Computed values

HSE06 on r2SCAN geometries predicts that an In atom (bonded to 5 O; to 6 O without the defect; 2.55 Å from the defect) at an O vacancy holding two H (charge +2; as one H on metal and a hydroxyl; the missing O was bonded to 4 In; nearest metals In at 2.1 Å, In at 2.3 Å, In at 2.3 Å, In at 2.6 Å and Ga at 3.5 Å) in amorphous phase of In-Ga-Zn-O with 3:1:2 cation stoichiometry (remark: such values missed their lab check, which had only other elements; a learned potential made the glass) has a quadrupole coupling C_Q of ¹¹⁵In of 223 MHz.

rev-vdW-DF2//r2SCAN+rVV10 predicts that SiH3(NMe2) adsorbed on amorphous Ta2O5 with 4.7 OH per nm² (coverage 0.79 per nm², intact) (remark: not checked against measurements; one small patch, and a learned potential made the glass; the surface is metastable, as it has a lower form) has an adsorption energy (negative if bound) of -1.09 eV.

hybrid DFT (HSE06) predicts that Ge on Y's site next to interstitial O in cubic Y2O3 in Ia-3 (charge 0, spin 1/2, on the Y site with 6 O at a mean 2.28 Å, about C1 symmetry, nucleus: Ge with 4 O at 1.75 to 1.81 Å, part of the defect, 3.83 Å from the atom with the most spin) (remark: this charge is never the stable one) has a quadrupole coupling eQVzz/h of ⁷³Ge of 31.3 MHz, a field-gradient asymmetry η of 0.34, a net spin on the atom (in its Voronoi cell) of 0.010 electrons, a net s spin on the atom (in its PAW sphere) of 0.004 electrons, a net p spin on the atom (in its PAW sphere) of 0.008 electrons and a net d spin on the atom (in its PAW sphere) of 0.002 electrons.

DFT (r2SCAN) gives a Ga atom (bonded to 4 O; to 5 O without the defect; 2.86 Å from the defect) at interstitial H (charge +1; as a hydroxyl; nearest metals Zn at 2.3 Å, Ga at 2.5 Å, Zn at 2.5 Å, In at 2.7 Å and Ga at 2.9 Å) in amorphous phase of In-Ga-Zn-O with 2:1:2 cation stoichiometry (remark: not checked against measurements; a learned potential made the glass; without the cell's charged background, about 0.2 eV higher per unit of positive charge; with the core hole its sign may differ) an initial-state Ga 1s binding-energy shift (relative to its element's mean in the defect-free film) of -0.08 eV and an initial-state Ga 1s binding-energy shift (relative to the same atom without the defect) of 0.03 eV.

hybrid DFT (HSE06) gives Ca_Al in alpha-Al2O3 in R-3c, #167 (charge +2, spin 3/2, about C3 symmetry, nucleus: Al with 6 O at 1.82 to 1.99 Å, 3.25 Å from the atom with the most spin, mean of 3 alike) (remark: the ground state is unsure) a quadrupole coupling eQVzz/h of ²⁷Al of 2.73 MHz, a field-gradient asymmetry η of 0.70, a net spin on the atom (in its Voronoi cell) of -0.002 electrons, a net s spin on the atom (in its PAW sphere) of -0.001 electrons and a net p spin on the atom (in its PAW sphere) of -0.002 electrons.

PBEsol on rescaled r2SCAN geometries predicts that an excess fluorine atom in a-Ti35Al15N50 (mean over cells, most stable site half filled in equilibrium with ideal F2 gas) (remark: not checked against measurements; a cell of the glass isn't fully settled; a most stable site has a host atom moved to another place, and a lower one may have been missed; a learned potential made the glass) has a log10 of the gas pressure in bar (25 °C) of -153.8, a log10 of the gas pressure in bar (100 °C) of -121.1 and a log10 of the gas pressure in bar (400 °C) of -63.3.

optB88-vdW//rev-vdW-DF2 predicts that Ni(tmeda)Cl2 adsorbed on Ni/Si-terminated NiSi(111) precovered with 7.8 Ni per nm² (1.54 nm² cell, tmeda: tetramethylethylenediamine) (remark: the same calculation in rev-vdW-DF2 missed its lab check on clean surfaces; an adsorbed state may be short-lived; it may split as it lands) has an adsorption energy (negative if bound) of -2.91 eV.

rev-vdW-DF2 gives SiH2CH3 on Si-terminated NbSi2(10-12) with 16.9 Nb atoms per nm² preadsorbed (1.53 nm² cell) (remark: the surface itself rearranges; the layer rearranges into a lower form than its reference; an adsorbed state may be short-lived; the layer is metastable) a shortest bond from adsorbate C to surface Nb of 2.69 Å, a shortest bond from adsorbate H to surface Nb of 1.97 Å, a shortest bond from adsorbate Si to surface Nb of 2.56 Å, a longest C-H bond length within the adsorbate of 1.13 Å, a C-Si bond length within the adsorbate of 1.94 Å and a longest Si-H bond length within the adsorbate of 1.75 Å.

DFT (r2SCAN) predicts that an O atom (bonded to 2 In and 1 Ga; 1.70 Å from the defect) at interstitial H (charge -1; as a hydroxyl; nearest metals Ga at 2.5 Å, In at 2.7 Å, In at 2.8 Å, In at 3.0 Å and Ga at 3.0 Å) in amorphous phase of In-Ga-Zn-O with 2:3:1 cation stoichiometry (remark: such values missed their lab check; a learned potential made the glass; it may ionize in a larger cell; metals trap two of the electrons, and in HSE06 such forms are almost never as stable as charge +1) has a quadrupole coupling C_Q of ¹⁷O of -3.21 MHz and a field-gradient asymmetry η of 0.77.

r2SCAN+rVV10 gives the etch step (*Ge)2(*GeH)GeF + F2(g) → (*Ge)(*GeH)GeF2 + *GeF (F2 breaking the Ge-Ge back bond) on H/Ge(100)-(2×1) with H-Ge-Ge-H dimers (1.28 nm² cell) a length of the new Ge-F bond in the product (shorter of two) of 1.74 Å and a length of the new Ge-F bond in the product (longer of two) of 1.81 Å.

DFT (r2SCAN) gives an O atom (bonded to 1 Ga and 2 Zn; 3.06 Å from the defect) at an O vacancy (charge +2; the missing O was bonded to 1 Ga and 3 Zn; nearest metals Zn at 2.2 Å, Zn at 2.3 Å, Zn at 2.3 Å, Ga at 2.7 Å and Zn at 3.2 Å) in amorphous phase of In-Ga-Zn-O with 1:1:2 cation stoichiometry (remark: such values missed their lab check; a learned potential made the glass) a quadrupole coupling C_Q of ¹⁷O of 4.59 MHz and a field-gradient asymmetry η of 0.29.

LAK on r2SCAN geometries predicts that an H atom (neighbours Ga at 1.59 Å (which has 3 O), Ga at 1.99 Å (4 O); nearest O at 2.59 and 2.62 Å) at an O vacancy holding one H (charge +1; as H on metal; the missing O was bonded to 2 Ga and 1 Zn; nearest metals Ga at 1.6 Å, Zn at 2.4 Å, Ga at 2.4 Å, Ga at 3.1 Å and Ga at 3.1 Å) in amorphous Ga-Zn oxide (Ga:Zn = 2:1) (remark: such values missed their lab check, which had only other elements; a learned potential made the glass) has a quadrupole coupling C_Q of ²H of 0.076 MHz and a field-gradient asymmetry η of 0.27.

RPBE on r2SCAN geometries gives B on Ni's site in amorphous Ni60Nb40 (mean over sites) (remark: not checked against measurements; a learned potential made the glass; some hops differ from the host atom's; only 2 sites gave a value; sites were chosen for an easy hop of the host's atom) a binding energy to a neighbouring Ni vacancy (positive if they attract) of 0.13 eV.

DFT-PBEsol gives a single Cr adatom at a close-packed step on vicinal Cu(100) an energy at the step's foot relative to the terrace of -0.556 eV.

RPBE ΔSCF on r2SCAN+rVV10 geometries gives a C atom (bonded to 3 H and C; one of 3 alike) of intact adsorbed GaEt3 on bare, distorted (100) surface of cubic TaN (coverage 0.65 per nm²) (remark: not checked against measurements; the thin slab distorts; the surface is metastable, as it has a lower form; the slab is probably too thin, so it may be 0.4 eV off) a core-level C 1s binding-energy shift (relative to C bonded to 3 H and C in gaseous GaEt3, after adding the adsorbate-free surface's work function) of -1.65 eV.

PBEsol with a finer k-mesh on r2SCAN+rVV10 geometries predicts that a PbZr0.5Ti0.5O3(001) thin-film capacitor (polar tetragonal P4mm phase) with Co-terminated CoAl(001) electrodes at zero bias (short circuit) (16 cation planes thick, ending in (Zr,Ti)O2 below and PbO above, ordered alloy, CsCl-type CoAl strained to fit the film, abrupt single-domain model, at the bottom electrode) (remark: the same calculation in r2SCAN+rVV10 missed its lab check; sensitive to spin; a band edge is near the Fermi level in r2SCAN+rVV10, so carriers may spill into the film; includes any change in the interface's bonding) has a change in the electron barrier on polarization switching (pointing away from the electrode minus toward it) of 1.15 eV.

PBE0-D3(BJ)//ωB97X-D3(BJ) gives the gas-phase protolysis In(CH3)Cl2 + HCl → InCl3 + CH4 (remark: the same calculation in ωB97M-V missed its lab check on activation energies) an activation enthalpy at 298 K (from separated reactants, singlet path) of 43.1 kJ/mol.

hybrid DFT (HSE06) predicts that Ni on B's site in BN in F-43m (charge -1, spin 1, about Cs symmetry, nucleus: N with 3 B at 1.49 to 1.51 Å and 1 Ni at 1.81 Å, 1.81 Å from the atom with the most spin) has a net p spin on the atom (in its PAW sphere) of 0.062 electrons.

HSE06 ΔSCF on r2SCAN geometries gives a Zn atom (neighbours O at 1.96, 2.08, 2.09 and 2.22 Å; H at 1.88 Å; nearest metal Zn at 2.96 Å; 1.88 Å from the defect) at an O vacancy holding one H (charge +1; as H on metal; the missing O was bonded to 4 Zn; nearest metals Zn at 1.9 Å, Zn at 2.0 Å, Zn at 2.0 Å, Zn at 3.0 Å and Zn at 3.5 Å) in a-InZnO (In:Zn = 1:3) (remark: not checked against measurements; a learned potential made the glass; without the cell's charged background, about 0.2 eV higher per unit of positive charge) a core-level Zn 2p binding-energy shift (relative to its element's mean in the defect-free film) of 0.30 eV.

HSE06+D3(BJ)//r2SCAN+rVV10 predicts that Zn_4 on the (101) surface of α-cristobalite SiO2 bearing 4.9 F atoms per nm² (unreacted with the surface) (remark: the same calculation in r2SCAN+rVV10 missed its lab check; the flat form may be barely stable, or a saddle; the flat form isn't level) has an energy of the heaped or upright form less the flat-lying form of -0.34 eV.

rev-vdW-DF2//r2SCAN+rVV10 gives the reaction Al(OCH3)2* + F* + Si(CH3)3(OCH3)(g) → Al(OCH3)3* + SiF(CH3)3(g) at a top Al atom (originally bonded to 3 N and 3 F) on AlN(0001), with three F for every four top Al atoms (1.33 nm² cell) (remark: not checked against measurements; a state may be metastable; the polar slab has an unscreened field) a reaction energy of the ligand's uptake of -0.41 eV.

optB88-vdW//rev-vdW-DF2 gives *Al(CH2CHCH2)(C2H5)2 → *Al(CH2CHCH2)(C2H5) + *C2H5 on the Al-terminated (10-11) facet of Ni2Al3 (remark: the same calculation in rev-vdW-DF2 missed its lab check; the barrier may be too low, as DFT didn't follow the whole path) an activation barrier from the adsorbed reactant of 0.30 eV and an energy of the transition state relative to the gas-phase reactant of -2.09 eV.

DFT (r2SCAN) gives Ti diffusion within the Σ5 symmetric tilt grain boundary with (310) boundary plane and [001] tilt axis in fcc Rh (remark: this method missed its lab check; may depend on the cell's width) an activation energy including any defect formation (along [001]) of 1.54 eV, an activation energy including any defect formation (along [1-30]) of 1.61 eV, an activation energy in the easiest direction minus the bulk's of -2.19 eV and an activation energy in the easiest direction minus the bulk's, plus the segregation energy of -2.36 eV.

r2SCAN+rVV10 gives polar orthorhombic (Pca21) HfO2 with Mg on 3.12% of the cation sites and Mo on 3.12% of the cation sites (stress-free, one quasi-random Hf30MgMoO64 cell, single domain, axis 1 the long one and 3 along the polarization as counted from fluorite) (remark: not checked against measurements) an elastic constant C44 of 93 GPa, an elastic constant C55 of 92 GPa and an elastic constant C66 of 133 GPa.